Formula & Space group & Case & expt. & Theory & Remark & net magnetic moment μ [μ_B/atom] \\
\hline
AlFeO3 & R3c, No. 161 & - & AlFeO3 (orthorhombic, Pna21): saturation moment per atom 0.08 μB (powder, approximate, spontaneous magnetization per Fe) & DFT (PBEsol) & not the ground state & 1.00 \\
C2H8MnN2O4Te2 & P21/c & at 8 GPa & - & r2SCAN+rVV10 & - & 0.26 \\
Ta2VFe3 & P63/mmc, No. 194 & - & - & optB88-vdW & - & 0.57 \\
Co2NiAl2 & R3m, No. 160 & - & - & AM05 & - & 0.40 \\
Sc6Ru4FeCo & P4/mmm, No. 123 & - & - & DFT (PBEsol) & - & 0.12 \\
V10FeCo & I4/mmm, No. 139 & - & - & r2SCAN meta-GGA & doubtful & 0.04 \\
CrAlF6 & R-3, No. 148 & - & - & RS-DDH & - & 0.38 \\
CoFe & C2/m, No. 12 & +3% (001) biaxial strain & unstrained CoFe (Pm-3m): saturation moment per atom 2.5 μB (0 K) & DFT (PBEsol) & doubtful & 0.72 \\
Co2Pt & C2/m & spins ferromagnetic & - & v2-sregTM & - & 1.30 \\
BaFeTeO6 & P312 & - & - & mBEEF & - & 0.22 \\
Mn6Te5S & R3, No. 146 & uniaxial strain ε = -0.8% along [11-20] & - & HSE06 hybrid DFT & - & 0.00 \\
Ti3VCo4 & P4/mmm, No. 123 & - & - & EV93 & - & 0.57 \\